Computed values

crystal, space group, case, method, remark, result
wurtzite ZnO, -, "N-for-O substitution, charge 0, spin 1/2, about Cs symmetry, nucleus: O with 4 Zn at 1.98 to 1.99 Å, 3.14 Å from the atom with the most spin", r2SCAN on HSE06 geometries, its structure isn't quite that of the measured centre; in a test radical the isotropic part was over 25% off the all-electron value, ¹⁷O Fermi contact term -12.3 MHz; b(¹⁷O) in A∥ = a + 2b -8.97 MHz
wurtzite AlN, -, "vacancy-O pair (Va_Al–O_N), charge -1, spin 1/2, about C1 symmetry, nucleus: O with 3 Al at 1.81 to 1.82 Å, part of the defect, 3.56 Å from the atom with the most spin", HSE06, -, ¹⁷O Fermi contact term 0.69 MHz; b(¹⁷O) in A∥ = a + 2b -0.31 MHz; ¹⁷O C_Q 3.52 MHz; asymmetry parameter η 0.03; Voronoi spin population of the atom 0.001 electrons
InGaZnO4, "P2/m, monoclinic", "N-Li pair (N_O–Li_Zn), Ga and Zn ordered in rows, charge +1, spin 1/2, on the O site with 2 Ga and 2 Zn at a mean 2.03 Å, about C1 symmetry, nucleus: O with 2 Ga at 1.89 to 1.90 Å, 1 Li at 2.00 Å and 1 Zn at 2.21 Å, 3.35 Å from the atom with the most spin", DD-PBE0 on HSE06 geometries, this charge is never the stable one, ¹⁷O Fermi contact term -6.27 MHz; b(¹⁷O) in A∥ = a + 2b -2.57 MHz; ¹⁷O C_Q 4.50 MHz; Voronoi spin population of the atom 0.014 electrons
monoclinic HfO2, -, "Mo interstitial, charge +1, spin 1/2, about C1 symmetry, nucleus: O with 1 Mo at 2.10 Å and 3 Hf at 2.10 to 2.18 Å, 2.1 Å from the atom with the most spin", DD-PBE0 on HSE06 geometries, -, ¹⁷O Fermi contact term 0.11 MHz; b(¹⁷O) in A∥ = a + 2b -2.98 MHz; ¹⁷O C_Q -2.06 MHz; Voronoi spin population of the atom 0.023 electrons
α-quartz SiO2, P3221, "Hf on Si's site next to interstitial O, charge -1, spin 1/2, about C1 symmetry, nucleus: O with 1 Si at 1.68 Å and 1 Hf at 2.05 Å, part of the defect, 2.05 Å from the atom with the most spin", HSE06, -, ¹⁷O Fermi contact term -23.3 MHz; b(¹⁷O) in A∥ = a + 2b -74.7 MHz; ¹⁷O C_Q -5.16 MHz; asymmetry parameter η 0.56; Voronoi spin population of the atom 0.437 electrons; spin-up minus spin-down s occupation in the atom's PAW sphere 0.006 electrons
MgO, Fm-3m, "vacancy of Mg, charge +1, spin 3/2, about C2v symmetry, nucleus: O with 6 Mg at 2.07 to 2.15 Å, 2.95 Å from the atom with the most spin, mean of 4 alike", PBEsol on HSE06 geometries, "HSE06, which gave the structure, may spread the hole too far", ¹⁷O Fermi contact term -0.33 MHz; b(¹⁷O) in A∥ = a + 2b -2.02 MHz; ¹⁷O C_Q -0.66 MHz; Voronoi spin population of the atom 0.039 electrons
HfZrO4, Pc, "vacancy of O next to a vacancy of Zr, polar orthorhombic phase, Hf and Zr in alternate (001) planes, charge -3, spin 1/2, on the O site with 1 Hf and 2 Zr at a mean 2.11 Å, about C1 symmetry, nucleus: O with 2 Hf at 2.13 to 2.22 Å and 2 Zr at 2.13 to 2.33 Å, 2.13 Å from the atom with the most spin", r2SCAN on HSE06 geometries, in a test radical the isotropic part was over 25% off the all-electron value, ¹⁷O Fermi contact term -19.4 MHz; b(¹⁷O) in A∥ = a + 2b -5.74 MHz
sapphire (Al2O3), -, "vacant O site, charge -1, spin 1/2, about C1 symmetry, nucleus: O with 4 Al at 1.84 to 1.95 Å, 3.15 Å from the atom with the most spin", PBEsol on HSE06 geometries, this charge is never the stable one, ¹⁷O Fermi contact term -26.2 MHz; b(¹⁷O) in A∥ = a + 2b -2.06 MHz; ¹⁷O C_Q 1.66 MHz; Voronoi spin population of the atom 0.022 electrons